First-principles data

Q: What does HISS give for the (010) surface of orthorhombic CdHg₄SeTe₄ (space group Imm2) (6.8 Å thick film)?
A: The calculated smallest direct gap is 1.398 eV.

Task: estimate the HSE06 result for the (100) surface of triclinic KHSe₃ (space group P1̄) (6.3 Å thick film).
Answer: calculated smallest direct gap 2.066 eV